RbCdScN2 (space group No. 25), Rb-site K, 1 in every 6 substituted; HSE06; calculated width of the largest electronic gap close to EF: 1.185 eV; calculated HOMO-LUMO gap: 1.185 eV
MgSnO3 (space group No. 155), Sn-site Ga, dopant: Ga, 25%; PBEsol; calculated width of the largest electronic gap close to EF: 2.483 eV; calculated HOMO-LUMO gap: 0.000 eV [experiment: MgSnO3 (phase not stated): optical gap 3.38 eV (film, direct allowed, spray-deposited from 1:1 Mg:Sn solution, annealed at 500 C, Tauc plot)]
ScCu2AlO4 (space group No. 164), neutral missing O atom (next to 3 Al and 1 Cu), supercell of 32 atoms; HSE06; calculated width of the largest electronic gap close to EF: 2.829 eV; calculated HOMO-LUMO gap: 2.829 eV
SiCO4 (space group C2221); HSE06; calculated width of the largest electronic gap close to EF: 8.573 eV; calculated HOMO-LUMO gap: 8.573 eV